When Sr3VPO8 (R3m) (at 5 GPa) is calculated with PBE0, the calculated energy gap is 6.51 eV.